First-principles data

ωB97X-D3(BJ) predicts that gaseous CaMe (name: methylcalcium) has a net atomic charge of calcium in the Hirshfeld scheme of 0.43 e, a Hirshfeld charge on the CH₃ ligand of -0.43 e, a Hirshfeld ρs(Ca) of 0.94 and a Hirshfeld spin population of the methyl group of 0.06.

ωB97X-D3(BJ) gives gaseous CaH2 (name: calcium dihydride) a net atomic charge of calcium in the Hirshfeld scheme of 0.69 e and a Hirshfeld partial charge on each hydrogen atom of -0.34 e.